First-principles data

Task: estimate the HSE06+D3 result for BiNbO3Cl2 in C2/m.
Answer: calculated least direct gap 3.13 eV, density 5.39 g/cm³ and energy above competing phases 139 meV/atom

Q: What does HSE06 give for Ca3 F3 P1 in No. 221?
A: The calculated least direct gap is 3.42 eV.

Q: What does HSE06 give for Cs1 H2 Li1 in No. 227?
A: The calculated least direct gap is 4.61 eV.

Task: estimate the HSE06 result for Al3 K1 O9 Ti2 in No. 147.
Answer: calculated least direct gap 5.16 eV

Task: estimate the HSE06 result for α-elemental boron in No. 166.
Answer: calculated least direct gap 2.50 eV
As measured, B (amorphous) has a smallest direct gap of 1.38 eV (film, from spectral dependence of imaginary permittivity, optical constants).

Task: estimate the r²SCAN result for chromatite (calcium chromate(VI)).
Answer: calculated least direct gap 2.60 eV

Q: What does HSE06+D3 give for B1 Li1 Mg1 N2 in No. 129?
A: The calculated least direct gap is 2.87 eV, the density is 1.81 g/cm³ and the energy above competing phases is 219 meV/atom.
When B1 Li1 Mg1 N2 (tetragonal) is measured, the density is 1.81 g/cm³ (X-ray density).

Q: What does HSE06 give for Ba5Nb2O10 in C2?
A: The calculated least direct gap is 4.07 eV.

Q: What does HSE06 give for bismuth trioxide in No. 164?
A: The calculated least direct gap is 2.41 eV.
Experiment gives Bi2O3 (β, tetragonal, P-421c) a band gap of 2.58 eV.

Task: estimate the HSE06 result for NaGaO2 in R-3m.
Answer: calculated least direct gap 5.22 eV

Task: estimate the HSE06 result for La1 Ni1 O6 Sb1 in No. 149.
Answer: calculated least direct gap 3.23 eV

Task: estimate the HSE06 result for Ag1 S3 Ta1 in No. 63.
Answer: calculated least direct gap 0.81 eV and calculated band gap with spin-orbit coupling 0.41 eV